First-principles data

r2SCAN gives a (-122) slab of CuAl3SiAs4Se [P1] (remark: may be polar) a surface formation energy of 0.77 J/m2.
r2SCAN gives a (10-10) slab of Si2O3 (silicon sesquioxide) [R-3c] a surface formation energy of 1.41 J/m2.
r2SCAN predicts that a (11-21) slab of Cu7Ge2 [P-62m] has a surface formation energy of 0.94 J/m2.
r2SCAN+rVV10 predicts that a (21-31) slab of CsRbCd2Br6 [R32] (remark: perhaps lowered by a distortion) has a surface formation energy of 0.32 J/m2.
r2SCAN gives a (411) slab of Th2C3 (thorium sesquicarbide) [I-43d] a surface formation energy of 1.45 J/m2.
r2SCAN gives a (010) slab of Mn2GeSi [P21] a surface formation energy of 1.42 J/m2.
r2SCAN+rVV10 predicts that the (411) surface of MgHf9Ga2Sb4 [I-42m] has a surface formation energy of 1.81 J/m2.
r2SCAN+rVV10 predicts that the (11-20) surface of TiGeCl6 [R3] has a surface formation energy of 0.20 J/m2.
r2SCAN predicts that a (100) slab of La2TiIr4Si3 [P-4m2] has a surface formation energy of 1.67 J/m2.
r2SCAN predicts that a (131) slab of NbTcB3 [Cmcm] has a surface formation energy of 2.35 J/m2.
r2SCAN predicts that a (10-10) slab of D019 Co3Pt has a surface formation energy of 2.10 J/m2.
r2SCAN gives a (11-23) slab of NiSn [P63/mmc] (nonmagnetic calculation) a surface formation energy of 1.26 J/m2.
PBEsol gives a (010) slab of YZrRh [Pnma] a surface formation energy of 1.57 J/m2.
r2SCAN predicts that a (110) slab of WTcSiP [Pmm2] has a surface formation energy of 2.31 J/m2.
r2SCAN+rVV10 gives a (110) slab of Cs2NaSbCl6 double perovskite [Fm-3m] a surface formation energy of 0.28 J/m2.
r2SCAN predicts that a (001) slab of Mg5Ag2Sb4 [I-4] has a surface formation energy of 0.55 J/m2.
r2SCAN predicts that the (111) surface of YPtSb [F-43m] (remark: may be polar) has a surface formation energy of 1.48 J/m2.
r2SCAN predicts that a (0001) slab of Ti6Ge2N9 [R-3m] has a surface formation energy of 0.06 J/m2.
r2SCAN predicts that a (100) slab of ScFePt2 [P4/mmm] has a surface formation energy of 2.05 J/m2.
r2SCAN+rVV10 predicts that a (201) slab of Cs2CdGeTe4 [Pca21] (remark: perhaps lowered by a distortion) has a surface formation energy of 0.34 J/m2.
r2SCAN predicts that the (11-22) surface of Mo2AlSi3 [P3112] has a surface formation energy of 2.18 J/m2.
r2SCAN+rVV10 gives the (312) surface of ZnBe4Te5 [I-4] a surface formation energy of 0.55 J/m2.
r2SCAN gives a (010) slab of CsVN2 [Immm] a surface formation energy of 0.23 J/m2.
r2SCAN gives the (001) surface of MgTi2N3 [Immm] a surface formation energy of 1.27 J/m2.